First-principles data

mono-H-terminated Si(100)-(2×1) (one H bonded to each dimer atom), etch step (*Si)2(*SiH)SiH + MeOH(g) → (*Si)2(*SiH)Si(OCH3) + H2(g) (MeOH replacing H), 1.18 nm² cell by transition-state theory on rev-vdW-DF2//r2SCAN+rVV10 (remark: r2SCAN+rVV10 missed its lab check on barriers) => log10 of the rate per vacant site in s⁻¹ for barrier crossing from the gas phase, 1 Torr and 25 °C -16.6, log10 of the rate per vacant site in s⁻¹ for barrier crossing from the gas phase, 1 Torr and 250 °C -8.8, log10 of the rate per vacant site in s⁻¹ for barrier crossing from the gas phase, 1 Torr and 600 °C -4.5, log10(k/s⁻¹) from the adsorbed state at 25 °C -10.0, log10(k/s⁻¹) from the adsorbed state at 250 °C -0.8, log10(k/s⁻¹) from the adsorbed state at 600 °C 4.1
silanol-terminated alpha-cristobalite SiO2 (101) surface, 4.9 OH nm⁻², all single silanols, etch step (*NH)(*O)2SiF + CH3F(g) → (*O)2SiF2···*NH(CH3) (CH3F adding across the Si-N back bond; NH in place of one of the site's O neighbours), 1.63 nm² cell by transition-state theory on ωB97M-V//r2SCAN+rVV10 (remark: r2SCAN+rVV10 missed its lab check on barriers) => log10 of the rate per vacant site in s⁻¹ for barrier crossing from the gas phase, 1 Torr and 25 °C -39.4, log10 of the rate per vacant site in s⁻¹ for barrier crossing from the gas phase, 1 Torr and 250 °C -21.8, log10 of the rate per vacant site in s⁻¹ for barrier crossing from the gas phase, 1 Torr and 600 °C -12.2, log10(k/s⁻¹) from the adsorbed state at 25 °C -34.0, log10(k/s⁻¹) from the adsorbed state at 250 °C -14.5, log10(k/s⁻¹) from the adsorbed state at 600 °C -4.1